* free-standing (110) slab of polar orthorhombic (Pca21) Hf$_{0.5}$Zr$_{0.5}$O$_{2}$ with 8 cation layers, polar axis [001], Hf planes alternating with Zr planes, NH-for-O substitution at a coverage of 1 per 37 Å² on each surface: r²SCAN+rVV10 (remark: not checked against measurements; sensitive to the arrangement of H; the k-mesh can miss a band edge) two-surface average ionization energy (IE) 5.49 eV, EA (average of both surfaces) 1.65 eV, calculated band gap E$_{g}$ (counting any surface states) 3.85 eV
* Al3Sc, (132) surface, L12 structure, unreconstructed, vicinal to (111), lowest-energy edge termination in PBEsol at midway chemical potentials, whose least coordinated atom is Sc with 6 neighbours, with 0.33 more Sc atoms per period than the crystal and its terraces would have: PBEsol (remark: not checked against measurements) γ$_{surf}$ (chemical potentials midway between the pure elements' limits) 1.66 J/m2
* the reaction HCO* → CH* + O* on Rh(111) precovered with 7.9 O per nm², 1.01 nm² cell: harmonic transition-state theory on RPBE//rev-vdW-DF2 (remark: the layer rearranges into a higher form than its reference, and a lower one may exist; the search may have missed a lower arrangement of the layer) base-10 logarithm of the forward reaction rate constant in s⁻¹ at 200 °C -8.9, base-10 logarithm of the forward reaction rate constant in s⁻¹ at 300 °C -5.2, base-10 logarithm of the forward reaction rate constant in s⁻¹ at 400 °C -2.5, log10 of the reverse rate constant in s⁻¹ at 300 °C, per site at unit coverages 2.8
* gaseous OsOCl3⁺, cation of: trichlorooxoosmium: ωB97M-V//ωB97X-D3(BJ) ground-state multiplicity 3
* Ti(NMe2)4 adsorbed on Ru(0001), with a full layer of H in fcc hollows, coverage 0.99 × 10¹⁴ cm⁻², molecular state: r²SCAN+rVV10 (remark: at best metastable, as a reacted form is lower in r2SCAN+rVV10) deformation energy of the surface 0.01 eV, adsorbate distortion energy 0.12 eV, adsorbate-surface interaction energy relative to the deformed fragments -1.05 eV, adsorption energy contribution from nonlocal vdW correlation -0.80 eV
* CH$_{2}$NH$_{2}$* → CHNH$_{2}$* + H* on Ru/Si-terminated RuSi(110) with the CsCl structure: harmonic transition-state theory on rev-vdW-DF2 (remark: this method missed its lab check on barriers) base-10 logarithm of the forward reaction rate constant in s⁻¹ at 200 °C 5.8, base-10 logarithm of the forward reaction rate constant in s⁻¹ at 300 °C 7.0, base-10 logarithm of the forward reaction rate constant in s⁻¹ at 400 °C 7.8, log10 of the reverse rate constant in s⁻¹ at 300 °C, per site at unit coverages 7.4
* NiAl (space group Pm-3m), under a constant hydrostatic pressure of 8 GPa: RPBE unit-cell parameter a 2.870 Å [observed: NiAl (B2, Pm-3m) at ambient pressure: a = 2.887 Å]
* the aqueous cleavage of the W-O bond of WO2(OH)-OWO2OH (a cluster model of WO3) by NH2OH (by its O), 3 further explicit waters, etchant at 1 mol/L, a path on which the metal first binds the new group: r²SCAN-D4/SMD//B3LYP-D4 (remark: this method missed its lab check; the change with temperature is unreliable; rough, as its top isn't a saddle; B3LYP-D4 and ωB97M-V disagree, so the saddle may be misplaced; the metal has fewer neighbors than in many solids, so may react far more easily than its film; the metal may hold too few waters; ωB97M-V's barriers on metals are below measured ones; forms with a further bridge, which can be much lower, were left out) log10 k (Eyring, per bond, k in s⁻¹, 80 °C, 1 M etchant) 4.6
* oxygen vacancy in amorphous indium–zinc oxide (In:Zn atomic ratio 5:1), 174-atom supercell, sample 1: HSE06 (remark: a learned potential made the glass; not checked against measurements) minimax barrier for long-range diffusion starting at the lowest-energy site, charge state +2 1.21 eV
* a-InGaZnO$_{4}$ (cooling rate 3 K/ps), O atom (bonded to 1 In, 2 Ga and 1 Zn at 1.89 to 2.23 Å), undefected host, quenched structure no. 3: LAK on r²SCAN geometries (remark: such values missed their lab check; a learned potential made the glass) ¹⁷O NMR quadrupolar coupling parameter C_Q -2.74 MHz
* amorphous Al2O3 with 7.2 OH per nm², C atom (bonded to 2 H, N and C) of intact adsorbed HNEtMe, coverage 0.90 per nm²: r²SCAN+rVV10 (remark: one small patch, and a learned potential made the glass; the surface is metastable, as it has a lower form) d(C–H) 1.09 Å, d(C–N) 1.49 Å, length of the C–C bond 1.52 Å, height above the topmost non-hydrogen atom of the adsorbate-free surface 1.0 Å
* *CH$_{3}$N(CH$_{2}$)CH$_{2}$CH$_{2}$N(CH$_{3}$)CH$_{3}$ → *CH$_{3}$N(CH$_{2}$)CH$_{2}$CHN(CH$_{3}$)CH$_{3}$ + *H on the Co/Si-terminated CoSi(100) facet: harmonic transition-state theory on RPBE//rev-vdW-DF2 base-10 logarithm of the forward reaction rate constant in s⁻¹ at 200 °C 5.6, base-10 logarithm of the forward reaction rate constant in s⁻¹ at 300 °C 7.2, base-10 logarithm of the forward reaction rate constant in s⁻¹ at 400 °C 8.4, log10 of the reverse rate constant in s⁻¹ at 300 °C, per site at unit coverages 9.1